DFT results

LDA+SOC predicts that quaternary Heusler MnCoNiSn has an electronic density of states near the Fermi level (within about 0.2 eV) of 0.931 states/eV per atom, a highest spin moment of any atom of 3.276 Bohr magnetons and a highest atom-resolved orbital moment m$_L$ in absolute value of 0.048 Bohr magnetons.
In the lab, unstrained HgS (hexagonal, P3121) shows a band gap of 2.0 eV (300 K). HSE06+D3(BJ) predicts that cinnabar (HgS) (+1.5% axial strain in the [0001] direction) has a theoretical E$_{gap}$ of 2.27 eV.
PET-OMat-S (machine-learned potential) gives Al$_4$PN$_3$ (#221) a Hill-averaged shear modulus G$_H$ of 134.1 GPa, a Young's modulus (Voigt–Reuss–Hill average) of 319.6 GPa, a maximum zone-centre phonon frequency ω$_{max}$ of the modelled cell of 685.0 cm⁻¹, a Poisson's ratio (Voigt–Reuss–Hill average) of 0.191, a polycrystalline longitudinal elastic wave velocity v$_l$ of 9.970 km s⁻¹ and a polycrystalline shear wave velocity of 6.159 km s⁻¹.
r²SCAN gives InAlZn$_2$ (#123) (remark: without LO-TO splitting) a maximum zone-center phonon frequency (no LO-TO splitting) of 235 cm⁻¹.
PBEsol gives HfSi (#194) (remark: without LO-TO splitting) a maximum zone-center phonon frequency (no LO-TO splitting) of 390 cm⁻¹.
r²SCAN gives Zr$_2$InMg (#123) (in the Zr$_2$InAl lattice) a ρ$_{ph}$(300 K) in the ab plane of 24.61 μΩ-cm, a phonon contribution to the c-axis resistivity at room temperature of 72.18 μΩ-cm, a λ$_{ep}$ of 0.500 and an electronic mean free path at room temperature of 4.849 nm.
PBEsol predicts that Hg$_4$S$_3$Se (#156) has a formation energy of -0.17 eV/atom.
r²SCAN-L gives Mo$_4$Si$_2$CN (#164) a formation energy of -0.10 eV/atom.
r²SCAN predicts that BaBe$_2$PAs (#107) has an electron effective mass of 0.51 m_0.
HSE06 predicts that Ti$_3$GeO$_8$ (#115) has a theoretical E$_{gap}$ of 5.19 eV.
r²SCAN predicts that Y4S2TeSeH4 (C2/m) has a mean bond length between the Y site and its 3 nearest neighbours of 2.220 Å.
r²SCAN predicts that YAu$_2$Ga$_2$ (#139) has a cell volume per atom of 19.7 Å^3/atom.
HSE06 predicts that SrMn$_2$Sb$_2$ (#164) (remark: not the ground state; doubtful: it relaxed to a cell whose proportions differ from the given one's by over 8%) has a highest spin moment of any atom of 4.694 Bohr magnetons.
BLYP gives PdGe (#129) a formation energy of -0.27 eV/atom.
HSE12 predicts that Ca$_2$PdNiZn (#44) (under 10 GPa pressure) has an electronic density of states near the Fermi level (within about 0.2 eV) of 0.311 states/eV per atom.
LDA gives YTiIr2 (P4/mmm) a formation energy of -0.85 eV/atom.